Y2PdSn (P21/m)
functional: r2SCAN meta-GGA
states at the Fermi level per eV per atom of its element (Y 4d): 0.29
states at the Fermi level per eV per atom of its element (Pd 4d): 0.076
states at the Fermi level per eV per atom of its element (Sn 5s): 0.006
states at the Fermi level per eV per atom of its element (Sn 5p): 0.19

B2 PdAl (Pm-3m)
functional: r2SCAN meta-GGA
states at the Fermi level per eV per atom of its element (Pd 4d): 0.20
states at the Fermi level per eV per atom of its element (Al 3p): 0.29